Calculated properties

Crystal, Space group, Case, Theory, Remark, Result
(010) monoclinic TaLaBa2O6 surface, P21/c, "O-terminated, with O and Ba2LaTaO2 beneath", r2SCAN meta-GGA, -, surface energy 1.00 J/m2
(001) triclinic AlIn3Cu4Se8 surface, P1, "Se-terminated, with In and Se beneath, from the bulk band edges", r2SCAN meta-GGA, -, ionization energy 5.20 eV
orthorhombic SnHfS3, Pnma, native hafnium interstitial, r2SCAN+rVV10 with HSE06 band edges, further charges may be stable, unpaired electrons (charge +4) 0.00; unpaired electrons (charge +3) 1; unpaired electrons (charge +1) 1
(130) tetragonal Ir4LaB4 surface, P42/n, "B-terminated, with B and Ir beneath", r2SCAN meta-GGA, -, surface energy 1.73 J/m2
orthorhombic zinc germanium dinitride, Pna21, "native germanium interstitial, at the chemical potentials of the host's decomposition phases", r2SCAN with HSE06 band edges, further charges may be stable, formation energy with Fermi level at valence band top (charge -2) 15.34 eV
m-hafnium dioxide, -, substitutional nitrogen on the oxygen site neighboring substitutional barium on the hafnium site, PBE0, Ba_Hf–N_O(+4) may not be converged; the host may rearrange around Ba_Hf–N_O(+3); the host may rearrange around Ba_Hf–N_O(+4), transition level above valence band (+4/+3) 0.61 eV
tetragonal SnGa2MgAs4, I-42m, "substitutional carbon on the arsenic site, in the growth limit that most favours this defect", r2SCAN+rVV10 with HSE06 band edges, -, formation energy with Fermi level at valence band top (charge 0) 3.05 eV; formation energy with Fermi level at valence band top (charge -1) 3.08 eV
(100) β-zinc diphosphide surface, -, "Zn-terminated, with P beneath, from the bulk band edges", r2SCAN meta-GGA, -, ionization energy 4.52 eV
(100) monoclinic SnBa2Te2S2 surface, P21/m, "Te-terminated, with Te and Sn beneath, from the bulk band edges", r2SCAN+rVV10, -, ionization energy 5.19 eV
orthorhombic RhBa4SbO8, Cmmm, native rhodium interstitial, r2SCAN with HSE06 band edges, further charges may be stable, unpaired electrons (charge +2) 1
luzonite AlGa3As4, P-43m, "arsenic antisite on the aluminum site, in the growth limit that most favours this defect", r2SCAN with HSE06 band edges, -, formation energy with Fermi level in mid gap 1.56 eV
LaBi3Se6, P21/m, "N on Se's site, site 2e at 0.97 0.25 0.11, in the growth that favours it most", r2SCAN+rVV10 with HSE06 band edges, further charges may be stable, formation energy with Fermi level in mid gap 2.95 eV
(100) cubic CdHg3Te4 surface, P-43m, "terminated by a half-occupied layer of Hg, with 2 Te beneath", r2SCAN+rVV10, -, tensile surface stress averaged over directions 0.4 N/m
(10-2) monoclinic Pb2NbO8Se2Cl surface, P21, "terminated by O (out of OSe), with Se (out of OSe) and O beneath, from the bulk band edges", r2SCAN meta-GGA, -, electron affinity 4.21 eV
(010) orthorhombic ZnHg2S3 surface, Cmc21, "S-terminated, with Hg2ZnS2 beneath", r2SCAN meta-GGA, -, surface energy 0.30 J/m2
β-Mo2NdRbO8, -, neodymium antisite on the molybdenum site, r2SCAN with HSE06 band edges, -, unpaired electrons outside 4f shells (charge +3) 0.00; unpaired electrons outside 4f shells (charge +2) 1; unpaired electrons outside 4f shells (charge 0) 1; unpaired electrons outside 4f shells (charge -1) 0.00; unpaired electrons outside 4f shells (charge -2) 1; unpaired electrons outside 4f shells (charge -3) 0.00
trigonal Hf2N2S, P-3m1, "substitutional carbon on the nitrogen site, in the growth limit that most favours this defect", r2SCAN with HSE06 band edges, further charges may be stable, formation energy with Fermi level at valence band top (charge +3) 1.76 eV; formation energy with Fermi level at valence band top (charge +2) 1.61 eV; formation energy with Fermi level at valence band top (charge +1) 1.94 eV; formation energy with Fermi level at valence band top (charge 0) 2.11 eV; formation energy with Fermi level at valence band top (charge -1) 2.52 eV
monoclinic trisodium hexahydroaluminate (Na3AlH6), P21/c, "(010) slab, H-terminated, with H and NaH beneath, from the bulk band edges", HSE06 hybrid DFT, -, electron affinity 1.77 eV
pyrite-type stannic oxide, -, "substitutional aluminum on the tin site, in the growth limit that most favours this defect", r2SCAN with HSE06 band edges, further charges may be stable, formation energy with Fermi level in mid gap 2.31 eV
(110) filled skutterudite Ru4ThP12 surface, -, "terminated by a half-occupied layer of P, with Ru2P2 beneath", r2SCAN meta-GGA, -, work function 4.79 eV
MgZn3O4, Pmn21, "Zn vacancy, site 2a at 0 0.83 0.5", r2SCAN with HSE06 band edges, -, transition level above valence band (-1/-2) 1.90 eV; transition level below conduction band (-1/-2) 1.31 eV
orthorhombic barium titanium oxide (BaTiO3), C2221, native oxygen interstitial, DD-RSH-CAM, further charges may be stable, transition level above valence band (0/-2) 3.20 eV; transition level below conduction band (0/-2) 1.44 eV
Sr0.029Hg0.971Se, F-43m, random substitutional alloy, r2SCAN+rVV10, -, mixing energy 4.5 meV/atom; interaction parameter 0.324 eV per shared site; density 7.84 g/cm³; volume above Vegard's law -0.1 %
alpha-quartz silicon dioxide, P3221, native oxygen interstitial neighboring a native oxygen interstitial, PBE0, O_i–O_i(-3) is lower with its parts further apart; O_i–O_i(-3) may not be converged, binding energy (positive if they attract) (O_i(-2) + O_i(-1) → O_i–O_i(-3)) -1.73 eV
LaRhIn5, P4/mmm, "(100) surface, ending in LaRhIn2 over 3 In", r2SCAN meta-GGA, -, work function 3.75 eV
rhombohedral AlZnPSe, R3m, substitutional fluorine on the selenium site, HSE06 hybrid DFT, -, transition level above valence band (+1/-1) 2.06 eV; transition level below conduction band (+1/-1) 0.85 eV
(110) cubic InBiBa2O6 surface, Fm-3m, "terminated by a half-occupied layer of O, with Ba2BiInO2 beneath", r2SCAN meta-GGA, -, outer atoms move out from slab middle (O) -0.36 Å
(10-10) hexagonal mercury oxide surface, -, "O-terminated, with Hg beneath, from the bulk band edges", HSE06 hybrid DFT, -, ionization energy 7.21 eV
(10-11) rhombohedral AlLu3O6 surface, R-3, "terminated by a half-occupied layer of Lu, with O beneath, from the bulk band edges", HSE06 hybrid DFT, -, ionization energy 6.06 eV
Nb3TeICl6, P3m1, -, r2SCAN+rVV10, -, nearest neighbours (Nb–Cl) 2.41 Å; nearest neighbours (Nb–Te) 2.71 Å; nearest neighbours (Nb–I) 2.98 Å
(110) cubic YLa3O6 surface, Ia-3, "LaO2-terminated, with Y2O2 beneath, from the bulk band edges", r2SCAN meta-GGA, -, ionization energy 4.77 eV
FeTaTe3, P21/m, "(20-1) surface, ending in Te over Ta, Te and Fe", r2SCAN+rVV10, -, outer atoms move out from slab middle (Te) -0.14 Å